Relaxed structures from a DFT study of Be on Si's site at the 90° Shockley partial in Si (Fd-3m)

They can include metastable forms and reference structures, such as a clean host or a free molecule. Learned potentials proposed many of the starting structures, and made any amorphous part.

The defect in the dipole's cell (BeSi575, charge -1, net moment 1 μB), relaxed in r2SCAN:
576
Lattice="18.8433 -18.9121 -0.0004 21.0148 18.9121 -0.0003 0 0 15.3992" pbc="T T T"
Si 16.467 -12.983 0.037
Si 23.086 -12.992 0.047
Si 18.68 -12.197 0.036
Si 25.258 -12.156 0.042
Si 11.934 -9.844 0.026
Si 18.644 -9.837 0
Si 7.472 -6.656 0.047
Si 9.703 -5.786 0.045
Si 30.75 3.387 0.04
Si 30.731 5.8 0.032
Si 32.959 6.671 0.037
Si 26.261 9.04 0.005
Si 21.787 9.847 0.001
Si 28.496 9.857 0.028
Si 15.161 12.178 0.02
Si 21.75 12.208 0.032
Si 17.34 13 0.025
Si 23.966 12.995 0.043
Si 21.009 -16.153 0.093
Si 16.571 -15.342 0.07
Si 9.692 -3.37 0.068
Si 31.808 -2.904 0.062
Si 5.063 -2.75 0.102
Si 37.988 -0.39 0.136
Si 35.381 2.768 0.071
Si 8.65 2.899 0.131
Si 4.342 3.567 0.1
Si 17.241 15.35 0.068
Si 23.866 15.356 0.082
Si 19.42 16.158 0.077
Si 2.478 0.4 0.177
Si 35.756 0.416 0.16
Si 4.736 -0.394 0.254
Si 31.435 -0.618 0.395
Si 9.088 0.62 0.535
Si 29.276 -0.501 1.433
Si 11.357 0.632 1.432
Si 15.747 -0.391 1.702
Si 13.147 -3.469 1.829
Si 19.908 -3.536 1.848
Si 26.456 -3.542 1.846
Si 28.664 -2.776 1.779
Si 15.447 -2.736 1.83
Si 18.012 0.396 1.774
Si 18.295 2.746 1.83
Si 11.777 2.914 1.79
Si 20.536 3.544 1.849
Si 13.991 3.605 1.811
Si 14.052 5.945 1.847
Si 15.301 -9.829 1.926
Si 21.951 -9.841 1.925
Si 28.519 -9.791 1.872
Si 17.531 -9.049 1.919
Si 24.148 -9.028 1.917
Si 17.562 -6.685 1.883
Si 24.173 -6.681 1.884
Si 30.719 -6.749 1.865
Si 19.795 -5.898 1.881
Si 26.379 -5.889 1.863
Si 13.085 -5.849 1.881
Si 22.15 -2.738 1.852
Si 22.566 -0.402 1.863
Si 24.924 0.341 1.922
Si 25.059 2.709 1.89
Si 27.359 3.434 1.881
Si 27.369 5.826 1.896
Si 20.638 5.904 1.878
Si 29.614 6.635 1.95
Si 16.259 6.711 1.872
Si 22.875 6.688 1.892
Si 9.687 6.804 1.866
Si 29.615 9.036 1.95
Si 16.277 9.056 1.904
Si 22.902 9.054 1.92
Si 11.895 9.84 1.869
Si 25.133 9.84 1.929
Si 18.476 9.856 1.915
Si 18.435 12.21 1.95
Si 17.697 -16.141 2.009
Si 19.895 -15.35 2.011
Si 13.111 -13.002 1.964
Si 19.79 -12.993 1.969
Si 15.332 -12.199 1.956
Si 21.988 -12.197 1.965
Si 10.818 -9.02 1.952
Si 10.827 -6.617 1.957
Si 32.909 -5.965 1.95
Si 6.316 -5.888 1.977
Si 32.84 -3.635 2.008
Si 6.241 -3.516 2.016
Si 34.985 -2.76 1.997
Si 8.462 -2.649 2.029
Si 31.999 2.676 1.982
Si 5.441 2.768 2.035
Si 34.205 3.54 1.983
Si 7.569 3.662 2.043
Si 7.51 5.994 1.973
Si 25.105 12.212 1.962
Si 20.635 13.002 1.962
Si 20.529 15.359 2.001
Si 22.728 16.15 2.014
Si 1.408 -0.401 2.098
Si 34.735 -0.4 2.099
Si 39.015 0.409 2.084
Si 32.513 0.348 2.206
Si 5.804 0.42 2.204
Si 8.084 -0.311 2.393
Si 12.376 -0.301 3.425
Be 29.273 0.445 3.462
Si 14.671 0.411 3.602
Si 29.596 -3.666 3.737
Si 12.023 -2.643 3.745
Si 19.09 -0.4 3.7
Si 21.35 0.4 3.715
Si 15.001 2.755 3.727
Si 10.775 3.762 3.741
Si 25.226 -9.822 3.846
Si 20.843 -9.066 3.846
Si 14.179 -9.034 3.847
Si 27.422 -9.04 3.798
Si 14.202 -6.657 3.81
Si 20.864 -6.713 3.811
Si 27.419 -6.719 3.788
Si 29.623 -5.986 3.776
Si 16.454 -5.895 3.802
Si 23.073 -5.926 3.809
Si 23.152 -3.584 3.783
Si 16.551 -3.533 3.76
Si 25.36 -2.84 3.793
Si 18.812 -2.75 3.765
Si 28.554 2.568 3.752
Si 21.627 2.751 3.769
Si 17.225 3.542 3.755
Si 23.897 3.527 3.779
Si 17.326 5.899 3.791
Si 23.985 5.893 3.81
Si 10.78 6.068 3.779
Si 19.543 6.697 3.804
Si 26.24 6.662 3.808
Si 12.997 6.753 3.776
Si 26.26 9.046 3.847
Si 12.995 9.076 3.791
Si 19.571 9.057 3.836
Si 15.193 9.847 3.833
Si 21.788 9.845 3.847
Si 21.009 -16.154 3.945
Si 16.554 -15.352 3.927
Si 16.455 -12.992 3.89
Si 23.085 -12.993 3.897
Si 18.669 -12.209 3.888
Si 25.258 -12.156 3.891
Si 18.631 -9.851 3.85
Si 11.945 -9.828 3.876
Si 7.474 -6.658 3.897
Si 9.704 -5.787 3.895
Si 9.694 -3.371 3.918
Si 31.726 -2.793 3.9
Si 35.357 2.76 3.931
Si 30.788 3.444 3.881
Si 30.764 5.837 3.876
Si 32.98 6.696 3.886
Si 28.497 9.854 3.876
Si 15.156 12.182 3.871
Si 21.751 12.207 3.881
Si 17.333 13.007 3.878
Si 23.967 12.994 3.891
Si 17.232 15.359 3.92
Si 23.867 15.355 3.932
Si 19.411 16.163 3.932
Si 5.064 -2.75 3.953
Si 25.845 -0.563 3.976
Si 31.278 -0.477 4.03
Si 37.943 -0.391 4.021
Si 2.48 0.4 4.031
Si 8.65 2.898 3.981
Si 4.342 3.566 3.95
Si 4.737 -0.394 4.105
Si 35.685 0.403 4.063
Si 9.093 0.62 4.384
Si 28.085 -0.513 5.072
Si 11.362 0.632 5.28
Si 28.512 -2.804 5.601
Si 15.746 -0.392 5.552
Si 18.011 0.395 5.621
Si 11.78 2.914 5.639
Si 27.32 3.435 5.628
Si 28.518 -9.792 5.721
Si 30.717 -6.761 5.695
Si 17.549 -6.696 5.735
Si 24.133 -6.728 5.74
Si 26.339 -5.99 5.729
Si 13.083 -5.852 5.731
Si 19.779 -5.91 5.732
Si 26.375 -3.676 5.709
Si 19.878 -3.551 5.702
Si 13.146 -3.471 5.679
Si 22.106 -2.753 5.703
Si 15.446 -2.738 5.679
Si 22.332 -0.398 5.671
Si 24.557 0.381 5.681
Si 18.292 2.744 5.677
Si 24.993 2.719 5.695
Si 20.531 3.543 5.693
Si 13.994 3.603 5.659
Si 27.348 5.826 5.716
Si 14.053 5.943 5.695
Si 20.637 5.904 5.725
Si 16.26 6.709 5.719
Si 22.873 6.69 5.735
Si 9.687 6.803 5.715
Si 11.896 9.831 5.711
Si 13.093 -13.015 5.819
Si 19.782 -13.003 5.819
Si 15.318 -12.211 5.811
Si 21.979 -12.212 5.817
Si 21.934 -9.862 5.776
Si 15.292 -9.84 5.778
Si 17.522 -9.059 5.771
Si 24.128 -9.062 5.771
Si 10.814 -9.026 5.802
Si 10.825 -6.621 5.808
Si 6.317 -5.889 5.827
Si 32.889 -5.937 5.781
Si 32.81 -3.594 5.816
Si 34.959 -2.749 5.843
Si 31.953 2.677 5.838
Si 34.178 3.524 5.848
Si 7.51 5.993 5.823
Si 29.603 6.621 5.79
Si 29.61 9.027 5.801
Si 16.277 9.054 5.751
Si 22.901 9.055 5.767
Si 25.133 9.84 5.775
Si 18.476 9.855 5.763
Si 18.434 12.211 5.797
Si 25.106 12.212 5.81
Si 20.635 13 5.81
Si 20.527 15.357 5.849
Si 17.693 -16.146 5.859
Si 19.89 -15.356 5.862
Si 6.244 -3.516 5.865
Si 8.464 -2.649 5.879
Si 1.409 -0.403 5.949
Si 39.015 0.406 5.937
Si 5.442 2.767 5.886
Si 7.571 3.661 5.894
Si 22.726 16.149 5.863
Si 34.519 -0.413 5.961
Si 32.184 0.309 6.048
Si 5.808 0.42 6.054
Si 8.089 -0.311 6.242
Si 12.378 -0.301 7.276
Si 27.776 0.333 7.277
Si 29.587 -3.681 7.528
Si 14.672 0.41 7.454
Si 27.419 -6.747 7.647
Si 29.616 -6.001 7.594
Si 23.164 -3.552 7.634
Si 16.539 -3.541 7.615
Si 18.797 -2.755 7.624
Si 25.374 -2.764 7.611
Si 12.024 -2.643 7.596
Si 19.05 -0.401 7.574
Si 25.565 -0.403 7.61
Si 21.291 0.406 7.601
Si 28.348 2.645 7.596
Si 15.001 2.755 7.577
Si 21.611 2.754 7.62
Si 17.226 3.54 7.605
Si 23.882 3.534 7.618
Si 10.779 3.762 7.59
Si 17.327 5.897 7.639
Si 10.783 6.067 7.628
Si 26.236 6.659 7.648
Si 12.999 6.752 7.624
Si 12.995 9.075 7.636
Si 16.453 -12.995 7.74
Si 23.084 -12.997 7.748
Si 18.668 -12.209 7.738
Si 25.256 -12.163 7.744
Si 11.924 -9.855 7.727
Si 18.631 -9.85 7.702
Si 25.224 -9.831 7.699
Si 14.163 -9.052 7.698
Si 20.844 -9.06 7.697
Si 27.424 -9.062 7.658
Si 7.474 -6.659 7.746
Si 14.191 -6.67 7.662
Si 20.866 -6.703 7.664
Si 16.443 -5.905 7.655
Si 23.076 -5.905 7.659
Si 9.704 -5.788 7.745
Si 30.703 3.36 7.737
Si 30.706 5.782 7.731
Si 23.978 5.899 7.658
Si 19.543 6.696 7.653
Si 32.94 6.656 7.738
Si 26.258 9.044 7.693
Si 19.571 9.056 7.683
Si 21.788 9.845 7.696
Si 15.191 9.855 7.672
Si 28.495 9.854 7.725
Si 15.149 12.194 7.7
Si 21.752 12.206 7.729
Si 17.33 13.009 7.722
Si 23.968 12.994 7.739
Si 21.009 -16.156 7.794
Si 16.551 -15.355 7.776
Si 9.694 -3.371 7.768
Si 31.734 -2.86 7.769
Si 5.065 -2.751 7.802
Si 37.904 -0.397 7.843
Si 35.352 2.757 7.778
Si 8.653 2.898 7.831
Si 4.342 3.563 7.8
Si 17.222 15.362 7.761
Si 23.868 15.354 7.78
Si 19.404 16.16 7.775
Si 2.484 0.399 7.879
Si 35.624 0.392 7.87
Si 4.741 -0.395 7.954
Si 31.252 -0.581 8.104
Si 9.098 0.62 8.234
Si 28.985 -0.612 9.022
Si 11.367 0.632 9.133
Si 15.735 -0.392 9.414
Si 30.716 -6.755 9.532
Si 26.411 -3.592 9.529
Si 13.144 -3.472 9.532
Si 28.619 -2.888 9.469
Si 15.442 -2.739 9.535
Si 22.343 -0.391 9.534
Si 17.992 0.398 9.494
Si 24.574 0.411 9.541
Si 18.288 2.746 9.532
Si 11.782 2.914 9.491
Si 20.528 3.547 9.55
Si 27.26 3.488 9.534
Si 13.996 3.603 9.512
Si 14.054 5.944 9.546
Si 15.289 -9.842 9.627
Si 21.943 -9.85 9.625
Si 28.522 -9.802 9.576
Si 17.52 -9.059 9.621
Si 24.139 -9.044 9.618
Si 17.549 -6.696 9.586
Si 24.155 -6.701 9.584
Si 32.902 -5.967 9.636
Si 13.08 -5.854 9.582
Si 19.779 -5.907 9.585
Si 26.359 -5.93 9.561
Si 19.88 -3.548 9.555
Si 22.11 -2.745 9.557
Si 24.957 2.75 9.559
Si 20.634 5.906 9.578
Si 27.331 5.865 9.584
Si 29.593 6.624 9.648
Si 16.262 6.709 9.567
Si 22.87 6.692 9.588
Si 9.69 6.796 9.569
Si 16.277 9.055 9.593
Si 22.9 9.056 9.618
Si 11.896 9.834 9.554
Si 25.132 9.839 9.623
Si 18.477 9.853 9.612
Si 18.434 12.209 9.642
Si 17.694 -16.146 9.705
Si 19.892 -15.354 9.709
Si 13.088 -13.02 9.666
Si 19.786 -12.998 9.668
Si 15.315 -12.213 9.659
Si 21.983 -12.204 9.666
Si 10.811 -9.027 9.653
Si 10.824 -6.622 9.658
Si 6.317 -5.889 9.676
Si 32.83 -3.635 9.68
Si 6.244 -3.517 9.714
Si 34.968 -2.756 9.695
Si 8.465 -2.649 9.728
Si 31.948 2.661 9.69
Si 5.443 2.766 9.735
Si 34.173 3.52 9.691
Si 7.571 3.659 9.743
Si 7.511 5.99 9.674
Si 29.607 9.03 9.652
Si 25.106 12.211 9.659
Si 20.635 12.998 9.657
Si 20.527 15.356 9.693
Si 22.726 16.147 9.708
Si 1.399 -0.405 9.785
Si 34.587 -0.41 9.837
Si 38.998 0.403 9.761
Si 5.812 0.42 9.901
Si 32.294 0.314 9.978
Si 8.091 -0.311 10.091
Si 12.378 -0.301 11.134
Si 28.036 0.317 11.077
Si 14.673 0.411 11.318
Si 29.639 -3.732 11.416
Si 12.023 -2.643 11.448
Si 19.067 -0.398 11.433
Si 25.748 -0.397 11.372
Si 28.395 2.654 11.436
Si 15.003 2.757 11.432
Si 10.777 3.76 11.442
Si 18.637 -9.843 11.55
Si 25.226 -9.826 11.547
Si 20.852 -9.051 11.545
Si 14.167 -9.048 11.548
Si 27.421 -9.047 11.5
Si 14.194 -6.667 11.512
Si 20.88 -6.692 11.511
Si 27.421 -6.727 11.486
Si 29.636 -6.037 11.461
Si 16.447 -5.901 11.506
Si 23.094 -5.889 11.505
Si 16.544 -3.538 11.468
Si 23.196 -3.533 11.476
Si 18.804 -2.751 11.477
Si 25.418 -2.743 11.453
Si 21.314 0.409 11.467
Si 21.609 2.759 11.479
Si 17.229 3.542 11.463
Si 23.871 3.548 11.491
Si 17.327 5.901 11.492
Si 23.972 5.909 11.517
Si 10.783 6.065 11.482
Si 19.546 6.694 11.51
Si 26.226 6.679 11.515
Si 12.997 6.757 11.473
Si 12.994 9.081 11.485
Si 19.571 9.054 11.536
Si 26.253 9.057 11.55
Si 15.197 9.839 11.523
Si 21.012 -16.154 11.64
Si 16.557 -15.35 11.621
Si 16.457 -12.99 11.588
Si 23.086 -12.994 11.596
Si 18.672 -12.203 11.586
Si 25.258 -12.159 11.592
Si 11.928 -9.85 11.576
Si 7.473 -6.657 11.597
Si 9.703 -5.787 11.595
Si 9.693 -3.371 11.618
Si 31.774 -2.886 11.631
Si 5.064 -2.752 11.65
Si 35.359 2.759 11.624
Si 30.73 3.379 11.59
Si 4.344 3.566 11.648
Si 30.718 5.795 11.582
Si 32.949 6.663 11.588
Si 21.79 9.84 11.551
Si 28.494 9.856 11.577
Si 15.162 12.171 11.553
Si 21.752 12.203 11.579
Si 17.337 13.002 11.571
Si 23.968 12.99 11.59
Si 17.236 15.355 11.61
Si 23.867 15.351 11.628
Si 19.414 16.159 11.623
Si 37.944 -0.394 11.696
Si 2.484 0.4 11.714
Si 35.686 0.401 11.731
Si 8.651 2.898 11.681
Si 4.74 -0.395 11.795
Si 31.329 -0.605 11.993
Si 9.091 0.62 12.085
Si 29.072 -0.6 12.934
Si 11.358 0.632 12.983
Si 28.654 -2.878 13.324
Si 15.755 -0.391 13.272
Si 11.779 2.913 13.341
Si 28.519 -9.791 13.424
Si 30.728 -6.766 13.404
Si 17.56 -6.688 13.434
Si 24.167 -6.69 13.433
Si 13.082 -5.851 13.432
Si 19.793 -5.898 13.432
Si 26.372 -5.917 13.41
Si 26.44 -3.578 13.379
Si 13.146 -3.47 13.382
Si 19.904 -3.538 13.401
Si 15.447 -2.736 13.386
Si 22.142 -2.734 13.401
Si 22.447 -0.386 13.364
Si 18.025 0.395 13.36
Si 24.722 0.399 13.352
Si 18.297 2.746 13.39
Si 24.993 2.747 13.403
Si 20.539 3.54 13.417
Si 27.291 3.484 13.382
Si 13.992 3.609 13.361
Si 20.639 5.902 13.436
Si 27.345 5.862 13.429
Si 14.051 5.95 13.397
Si 16.26 6.711 13.42
Si 9.687 6.804 13.417
Si 11.899 9.828 13.414
Si 13.098 -13.012 13.516
Si 19.792 -12.992 13.516
Si 15.324 -12.206 13.508
Si 21.988 -12.197 13.514
Si 15.297 -9.835 13.476
Si 21.95 -9.843 13.474
Si 17.528 -9.052 13.47
Si 10.814 -9.023 13.503
Si 24.145 -9.035 13.467
Si 10.825 -6.618 13.508
Si 32.919 -5.989 13.485
Si 6.315 -5.888 13.527
Si 32.869 -3.665 13.533
Si 34.993 -2.761 13.546
Si 31.971 2.665 13.542
Si 34.19 3.529 13.54
Si 7.51 5.993 13.523
Si 29.602 6.631 13.5
Si 22.876 6.683 13.456
Si 29.611 9.034 13.502
Si 16.277 9.056 13.45
Si 22.901 9.051 13.477
Si 25.132 9.838 13.485
Si 18.477 9.853 13.462
Si 18.437 12.207 13.494
Si 25.104 12.211 13.514
Si 20.637 12.998 13.507
Si 20.531 15.354 13.544
Si 17.704 -16.141 13.551
Si 19.899 -15.349 13.556
Si 6.241 -3.515 13.564
Si 8.461 -2.649 13.578
Si 1.423 -0.402 13.632
Si 39.039 0.412 13.607
Si 5.44 2.767 13.584
Si 7.569 3.661 13.593
Si 22.729 16.147 13.558
Si 34.648 -0.408 13.682
Si 32.379 0.323 13.828
Si 5.801 0.419 13.751
Si 8.082 -0.311 13.941
Si 12.371 -0.301 14.978
Si 28.141 0.316 14.985
Si 25.846 -0.397 15.248
Si 14.663 0.413 15.157
Si 27.425 -6.715 15.341
Si 29.638 -6.014 15.32
Si 29.647 -3.702 15.29
Si 16.555 -3.533 15.314
Si 23.217 -3.524 15.325
Si 18.819 -2.748 15.322
Si 25.443 -2.733 15.306
Si 12.021 -2.643 15.296
Si 19.139 -0.401 15.287
Si 21.431 0.389 15.332
Si 21.646 2.745 15.337
Si 28.422 2.661 15.289
Si 14.999 2.758 15.278
Si 17.223 3.545 15.31
Si 10.775 3.763 15.29
Si 17.325 5.902 15.343
Si 10.781 6.068 15.329
Si 12.996 6.757 15.328
Si 12.994 9.081 15.345
Si 25.228 -9.821 15.396
Si 14.172 -9.043 15.397
Si 20.858 -9.045 15.394
Si 27.422 -9.037 15.352
Si 14.199 -6.662 15.36
Si 20.89 -6.686 15.36
Si 16.453 -5.897 15.353
Si 23.104 -5.881 15.354
Si 23.92 3.505 15.364
Si 23.994 5.879 15.377
Si 19.542 6.699 15.358
Si 26.247 6.653 15.378
Si 19.57 9.058 15.387
Si 15.195 9.844 15.381
